Computed values

- CsF6KSn [#149]: TASK computed band gap 8.35 eV